DFT results

Formula	Space group	System	Functional	Remark	ω_max(Γ) [cm-1]	experiment
AuKRbAs	P2_1/m	ε_biax = -2.25% in the (010) plane	PBEsol	without LO-TO splitting	216	-
Cu3Au-type Pt3Ti	-	-	PET-OMat-S (machine-learned potential)	without LO-TO splitting	168	-
RaLi4Sb2	R-3m	ε_biax = +0.5% in the (0001) plane	HSEsol	without LO-TO splitting	362	-
GaAu2BaGe	I-4m2	ε_biax = -0.75% in the (110) plane	r²SCAN	without LO-TO splitting	170	-
Nb2Sc5O12	C2/m	ε_biax = -1% in the (100) plane	PBEsol	without LO-TO splitting	789	-
InK3I4	I4/mmm	-	r²SCAN	without LO-TO splitting	110	-
Ra2NaO6Br	Fm-3m	-	PET-MAD-S 1.6 (machine-learned potential)	without LO-TO splitting	670	-
NbFePb2O6	P4/mmm	-	PET-OMat-S (machine-learned potential)	without LO-TO splitting	684	-
InVO2	R-3m	-	PBEsol	without LO-TO splitting	486	-
NiLaGe3	I4mm	-	PBEsol	without LO-TO splitting	257	-
rhombohedral lanthanum aluminate	R-3c	-	r²SCAN	without LO-TO splitting	768	-
rhombohedral bismuth telluride	R-3m	[11-20] axis strained uniaxially by +1.5%	rVV10	without LO-TO splitting	131	unstrained Bi2Te3 (R-3m): highest zone-centre phonon = 134 cm⁻¹ (single crystal, 298 K, A1g Raman mode, bulk, Raman spectroscopy)